Calculated properties

r2SCAN gives AlZnPtNi (No. 99) a R(450 nm) of 40 %, a R(550 nm) of 48 %, a R(633 nm) of 56 % and a R(650 nm) of 58 %. r2SCAN+rVV10 gives SnMnS3 (No. 62) (remark: metallic, and in good metals electrons carry most of the heat) a Pugh ratio (K/G) of 1.63, a longitudinal sound velocity v_L of 3.87 km/s, a transverse elastic wave velocity v_t of 2.25 km/s, an average elastic wave velocity v_m of 2.50 km/s, a Debye temperature θ_D of 273 K and a κ_ph,min of 0.63 W m-1 K-1.